Computed values

Within PBEsol on HSE06 bands + spin-orbit coupling, holes in chalcopyrite zinc silicon arsenide in I-42d is found to have a highest phonon energy ħω_max of 51 meV.
Within DFT (r2SCAN), SrRh2As2 in I4/mmm is found to have a highest phonon energy ħω_max of 32 meV.
La<sub>2</sub>RhIn<sub>8</sub> intermetallic in P4/mmm was studied in DFT (r2SCAN), where its highest phonon energy ħω_max equals 22 meV.
Within DFT (r2SCAN), B2 GaNi is found to have a highest phonon energy ħω_max of 31 meV.
La<sub>2</sub>Ir<sub>2</sub>Cu intermetallic in Immm was studied in DFT (r2SCAN), where its highest phonon energy ħω_max equals 28 meV.
Within DFT (r2SCAN), MgPd7As2 in I4/mmm is found to have a highest phonon energy ħω_max of 32 meV.
Within PBEsol + spin-orbit coupling, MnP-type zirconium monotelluride in Pnma is found to have a highest phonon energy ħω_max of 28 meV.
Within PBEsol + spin-orbit coupling, bismuth selenide (Bi<sub>3</sub>Se<sub>4</sub>) in R-3m is found to have a highest phonon energy ħω_max of 19 meV.
Zr2Pd3Cu in P4mm was studied in DFT (r2SCAN), where its highest phonon energy ħω_max equals 30 meV.
strontium nickel germanide (SrNiGe) in Pnma was studied in DFT (r2SCAN), where its highest phonon energy ħω_max equals 40 meV.
Mg<sub>3</sub>Ni<sub>2</sub>Al intermetallic in Fd-3m was studied in DFT (r2SCAN), where its highest phonon energy ħω_max equals 44 meV.
yttrium copper germanide (YCu<sub>2</sub>Ge<sub>2</sub>) in I4/mmm was studied in DFT (r2SCAN), where its highest phonon energy ħω_max equals 34 meV.
scandium titanium nitride (ScTi<sub>2</sub>N<sub>3</sub>) in Immm was studied in DFT (r2SCAN), where its highest phonon energy ħω_max equals 81 meV.
Within DFT (r2SCAN), Cu<sub>7</sub>Ag intermetallic in P4/mmm is found to have a highest phonon energy ħω_max of 31 meV.
Within DFT (r2SCAN), platinum tin silicide (PtSnSi) in R-3m is found to have a highest phonon energy ħω_max of 45 meV.
CuAl intermetallic in P2<sub>1</sub>/m was studied in DFT (r2SCAN), where its highest phonon energy ħω_max equals 49 meV.